{"formula": "rock salt hafnium mononitride", "sg": "Fm-3m", "experiment": "density = 14 g/cm³ (theoretical density), a = 4.54 Å (rock-salt)", "xc": "PBE", "density [g/cc]": 13.58, "average distance from each atom to its closest neighbor [angstrom]": 2.275, "lattice constant a [angstrom]": 4.549, "average Hf-site bond length (6 nearest neighbors) [angstrom]": 2.275}